{"formula": "cubic boron nitride (BN)", "sg": "No. 216", "case": "C-vacancy pair (C_N–v_N), charge +1, spin 1/2, about Cs symmetry, nucleus: B with 4 N at 1.55 to 1.60 Å, 2.41 Å from the atom with the most spin", "xc": "r²SCAN on HSE06 geometries", "¹¹B nuclear quadrupole coupling eQV_zz/h [MHz]": 0.67, "∫(ρ↑ − ρ↓) dV over the atom's Voronoi cell [electrons]": 0.007}